Calculated properties

We ran MACE-MPA-0 (machine-learned potential) on ordered Ta₀.₆Nb₀.₄C [C2/m, No. 12] (-1% biaxial strain parallel to (001)) and found that its strain energy per atom is 5.199 meV/atom and its ⟨σ∥⟩ (tension positive) is -7.484 GPa.

When Ba2ZrTiO6 [Pmm2] (+1% biaxial strain in the (010) plane, other dimensions held) is calculated with MACE-MPA-0 (machine-learned potential), the strain energy per atom is 2.592 meV/atom and the ⟨σ∥⟩ (tension positive) is 2.781 GPa.

We ran SevenNet-l3i5+D3(BJ) (machine-learned potential) on titanium orthosilicate (TiSiO₄) [P2, No. 3] (uniaxial [010] strain of -1.6%) and found that its strain energy per atom is 0.387 meV/atom and its uniaxial stress σ (positive in tension) is -0.530 GPa.

We ran GFN1-xTB (tight binding) on LiAg₃Cl₂Br₂ [P4mm, No. 99] (uniaxial [100] strain of +2%) and found that its strain energy per atom is 0.521 meV/atom and its uniaxial stress σ (positive in tension) is 0.370 GPa.

We ran WC on ordered Rb₀.₅K₀.₅CaF₃ [Fm3̄m, No. 225] (uniaxial [001] strain of +2%) and found that its strain energy per atom is 2.453 meV/atom and its uniaxial stress σ (positive in tension) is 2.202 GPa.

We ran MS2 on ordered CdS₀.₅Se₀.₂₅Te₀.₂₅ [Cm, No. 8] (-3% biaxial strain parallel to (001)) and found that its strain energy per atom is 10.96 meV/atom and its ⟨σ∥⟩ (tension positive) is -1.986 GPa.

We ran vdW-DF-cx on CsRbCl2 [P-3m1] (+1% biaxial strain in the (0001) plane) and found that its strain energy per atom is 0.615 meV/atom and its ⟨σ∥⟩ (tension positive) is 0.261 GPa.

We ran DFT (PBEsol) on the potassium platinum carbide K₂PtC₂ [P3̄m1, No. 164] (+1.5% biaxial strain parallel to (112̄0)) (remark: doubtful) and found that its strain energy per atom is 5.477 meV/atom.

When HfZrO4 [P-4m2] (+3.6% biaxial strain in the (001) plane, other dimensions held) is calculated with MACE-MPA-0+D3(BJ) (machine-learned potential), the strain energy per atom is 50.04 meV/atom and the ⟨σ∥⟩ (tension positive) is 18.37 GPa.

When Co2SiO4 [Fd-3m] (-2% uniaxial strain along [001]) is calculated with MACE-MPA-0 (machine-learned potential), the strain energy per atom is 2.113 meV/atom and the uniaxial stress σ (positive in tension) is -3.420 GPa.

When cuprite dicopper oxide (uniaxial [111] strain of -3%) is calculated with rigid-ion Morse (force field), the strain energy per atom is 2.244 meV/atom and the uniaxial stress σ (positive in tension) is -1.903 GPa.

When wurtzite gallium monoarsenide [P6₃mc, No. 186] (+2.4% (0001) biaxial strain, out-of-plane dimension fixed) is calculated with PET-OMat-S+D3(BJ) (machine-learned potential), the strain energy per atom is 13.36 meV/atom and the ⟨σ∥⟩ (tension positive) is 3.611 GPa.